We ran r²SCAN+rVV10 on NSc<sub>2</sub>Sn<sub>2</sub>Ti<sub>2</sub> (001) (I4/mmm) (14.7 Å film) and found that its DOS within ~0.2 eV of E<sub>F</sub> is 0.710 states/eV per atom.

We ran PBEsol+SOC on AuPdV (110) (I4mm) (3.9 Å film) (remark: doubtful) and found that its net spin moment is 0.47 Bohr magnetons per atom.